Computed values

## Pt2SbAs [P3m1, #156]
r2SCAN meta-GGA results
absorption of a small sphere in water (400 to 700 nm): 17 μm²/μm³
absorption of a small sphere in water (700 to 1350 nm): 5.5 μm²/μm³

## HfNb2Zn [P4/mmm]
r2SCAN meta-GGA results
remark: elastically unstable
elastic constant (C11): 151 GPa
elastic constant (C12): 184 GPa
elastic constant (C13): 104 GPa
elastic constant (C33): 203 GPa
elastic constant (C44): 72.7 GPa
elastic constant (C66): 109 GPa

## Hf2PdAl8 [P4/mmm, #123]
r2SCAN meta-GGA results
interband ε2 (0.5 eV): 97
interband ε2 (0.75 eV): 48
interband ε2 (1 eV): 36
interband ε2 (1.25 eV): 31
interband ε2 (1.5 eV): 23
interband ε2 (2 eV): 18

## NbVMoRu [P4mm, #99]
r2SCAN meta-GGA results
formation energy: -0.24 eV per atom

## CeCdAsN [P4/nmm, #129]
r2SCAN meta-GGA results
formation energy: -1.05 eV per atom

## Li8Bi2Po [Immm, #71]
r2SCAN shifted to the HSE06 gap results
refractive index at long wavelengths: 2.97
electronic permittivity: 8.82
refractive index at 589 nm: 3.48
birefringence at long wavelengths: 0.111
birefringence at 589 nm: 0.052
onset of direct absorption at 1 per μm: 1.51 eV

## Ta3NbSn [C2/c, #15]
r2SCAN meta-GGA results
formation energy: -0.01 eV per atom

## LaSnF7 [P21]
r2SCAN meta-GGA results
formation energy: -3.51 eV per atom

## Y2RhPt [Amm2]
r2SCAN meta-GGA results
states at Fermi level with spin-orbit coupling: 0.51 per eV per atom
cohesive energy with spin-orbit coupling: 5.71 eV/atom

## IrCuSn4 [I4/mcm, #140]
r2SCAN meta-GGA results
theoretical band gap with spin-orbit coupling: 0.00 eV

## TiSn(PO4)2 [P21/m]
r2SCAN meta-GGA results
volume: 13.4 Å³ per atom

## La4Rh2Pd [I-42d, #122]
r2SCAN meta-GGA results
resistivity times mean free path along worst axis: 99.1 ×10⁻¹⁶ Ω m²

## La2PdZn3Ga4 [P-4m2, #115]
r2SCAN meta-GGA results
interband ε2 (0.5 eV): 74
interband ε2 (0.75 eV): 38
interband ε2 (1 eV): 30
interband ε2 (1.25 eV): 21
interband ε2 (1.5 eV): 28
interband ε2 (2 eV): 22

## MnRhSi [P-62m]
r2SCAN meta-GGA results
plasma frequency: 3.54 eV
rms Fermi velocity: 5.21 ×10⁵ m/s
resistivity times mean free path: 21.3 ×10⁻¹⁶ Ω m²
lowest plasma frequency: 2.45 eV
highest plasma frequency: 5.07 eV
resistivity times mean free path along best axis: 10.5 ×10⁻¹⁶ Ω m²

## TaPt9Ga2 [P4/mmm]
r2SCAN meta-GGA results
colour CIELAB (L*): 82
colour CIELAB (a*): -2
colour CIELAB (b*): -1
colour CIELAB (C*): 3

## Sc4MgNi5 [P4/mmm, #123]
r2SCAN meta-GGA results
reflectance (450 nm): 38 %
reflectance (550 nm): 36 %
reflectance (633 nm): 47 %
reflectance (650 nm): 49 %